Calculated properties

formula & system & theory & remark & favoured charge state with the Fermi energy at the 4H-SiC VBM [e] & equilibrium charge state at EF = EC in 4H-SiC [e] \\
\hline
a C dangling bond (backed by three Si, a C adatom over a second-layer C) with added H near the interface of SiO2 on the polar faces of 4H-SiC & 0.4 Å into the amorphous SiO2 from interface 1, the Si face, (0001), of 4H-SiC against SiO2 & HISS & one site in one model; shallow levels aren't counted; a lower structure may be missing; the defect moves or rebonds away from this site & 2 & 0.00 \\